r2SCAN+D3(BJ)-ATM run on Ba3ScTi2O9 (space group P-3m1), neutral Ti vacancy, 30-atom cell finished: density of states within about 0.4 eV of the Fermi level = 0.116 states/eV per atom, spin polarisation near the Fermi level = -41.58 %, net spin moment of the cell = 6 μB, largest spin moment on one atom = 0.958 μB
r²SCAN run on Y4Ag2InGa (space group R-3m), neutral Ga-on-Y antisite (14-fold site), 32-atom cell finished: density of states within about 0.4 eV of the Fermi level = 0.601 states/eV per atom
r2SCAN+SOC run on ZrAuGe₂ (space group #123) finished: density of states within about 0.4 eV of the Fermi level = 0.411 states/eV per atom
HSE06 run on Cr₃As (space group #223), point defect Cᵢ (q = 0), 32-atom cell finished: density of states within about 0.4 eV of the Fermi level = 0.573 states/eV per atom
PBEsol run on Ti₂TaNbC₄ (space group #99) finished: density of states within about 0.4 eV of the Fermi level = 0.283 states/eV per atom
HSE12s run on TaW2Mo (space group F-43m), neutral Mo-on-W antisite (next to 4 Mo and 4 W), 32-atom cell finished: density of states within about 0.4 eV of the Fermi level = 0.386 states/eV per atom
r²SCAN run on Pd₃Au₂In₂Sn (space group #160) finished: density of states within about 0.4 eV of the Fermi level = 0.353 states/eV per atom
PBEsol run on SrCu₁₂ (space group #12) finished: density of states within about 0.4 eV of the Fermi level = 0.327 states/eV per atom
optB88-vdW run on PdSe₂ (space group #205), point defect Ca(Pd), 1 in 16 finished: density of states within about 0.4 eV of the Fermi level = 0.582 states/eV per atom
optB88-vdW run on Ti₄Zr₂C₅ (space group #12), point defect Nb(Zr), 1 in 6 finished: density of states within about 0.4 eV of the Fermi level = 0.471 states/eV per atom
PBEsol run on TiPt₆In (space group #123) finished: density of states within about 0.4 eV of the Fermi level = 0.485 states/eV per atom
HSE06 run on Ti₄AuZn (space group #123), point defect Zr(Ti) (next to 8 Ti and 4 Zn), 1 in 16 finished: density of states within about 0.4 eV of the Fermi level = 0.464 states/eV per atom
r²SCAN run on Sc₄PtPd₂Zn (space group #12) finished: density of states within about 0.4 eV of the Fermi level = 0.654 states/eV per atom
HSE06 run on Sc2ZrGaN (space group P4/mmm), neutral Zr vacancy, 30-atom cell finished: density of states within about 0.4 eV of the Fermi level = 0.382 states/eV per atom
PBEsol run on InAlAs₂ (space group #38), point defect Sn(In) (8-fold site), 1 in 12 finished: density of states within about 0.4 eV of the Fermi level = 0.334 states/eV per atom
PBEsol run on VIr₂Co (space group #123), point defect Ti(V), 1 in 8 finished: density of states within about 0.4 eV of the Fermi level = 0.695 states/eV per atom
r²SCAN run on HfZr2Se2Te4 (space group P1), I substituting for Te (site 1 of 4), 1 in 16 finished: density of states within about 0.4 eV of the Fermi level = 0.271 states/eV per atom
r²SCAN run on TiMoS₂Se₂ (space group #6), point defect I(S) (site 3 of 4), 25% I finished: density of states within about 0.4 eV of the Fermi level = 0.581 states/eV per atom
r²SCAN run on Pt₆ZnSb (space group #123), point defect Ag(Pt) (next to 8 Pt, 2 Sb and 2 Zn), 1 in 24 finished: density of states within about 0.4 eV of the Fermi level = 0.439 states/eV per atom
rVV10 run on 4H-NbSe₂, point defect Zn(Nb) (site 2 of 3), 1 in 12 finished: density of states within about 0.4 eV of the Fermi level = 0.780 states/eV per atom
BLYP run on LaRh₂GaGe (space group #107), point defect Si(Ga), 1 in 5 finished: density of states within about 0.4 eV of the Fermi level = 0.534 states/eV per atom
r²SCAN run on Hf₃Zr₄N₇ (space group #146), point defect V(Zr) (q = 0) (site 1 of 2), 28-atom cell finished: density of states within about 0.4 eV of the Fermi level = 0.237 states/eV per atom
optPBE-vdW run on SrMgPd₅P₂ (space group #123), point defect Se(P), 1 in 8 finished: density of states within about 0.4 eV of the Fermi level = 0.376 states/eV per atom
r2SCAN+SOC run on Ca₂Pt₇GaP₃ (space group #22), point defect S(P) (4-fold site), 1 in 12 finished: density of states within about 0.4 eV of the Fermi level = 0.301 states/eV per atom
HSE06 run on B2 CoAl, point defect As(Al), 25% As finished: density of states within about 0.4 eV of the Fermi level = 0.194 states/eV per atom, spin polarisation near the Fermi level = 7.36 %, net spin moment of the cell = 3.034 μB, largest spin moment on one atom = 0.940 μB
PBEsol run on WAs₂ (space group #12), point defect Pt(W), 8.33% Pt finished: density of states within about 0.4 eV of the Fermi level = 0.404 states/eV per atom
PBEsol run on Zr₁₅C₁₀N₂O₃ (space group #8), close pair finished: density of states within about 0.4 eV of the Fermi level = 0.294 states/eV per atom
r²SCAN run on RuPdGa₂ (space group #225), point defect Au(Ru), 1 in 8 finished: density of states within about 0.4 eV of the Fermi level = 0.468 states/eV per atom
PBEsol run on Ag4Zn (space group C2/m), Cu substituting for Zn, 1 in 7 finished: density of states within about 0.4 eV of the Fermi level = 0.264 states/eV per atom
r2SCAN+rVV10 run on TiCoSn (space group #62) finished: density of states within about 0.4 eV of the Fermi level = 0.521 states/eV per atom
r²SCAN run on VMoMn₄ (space group #216), point defect Ti(Mn), 1 in 16 finished: density of states within about 0.4 eV of the Fermi level = 1.353 states/eV per atom
r2SCAN+rVV10 run on Co₃Pt₂Pd₂Ni (space group #115), point defect Cu(Pd), 1 in 8 finished: density of states within about 0.4 eV of the Fermi level = 0.864 states/eV per atom, spin polarisation near the Fermi level = -65.72 %, net spin moment of the cell = 34.03 μB, largest spin moment on one atom = 2.211 μB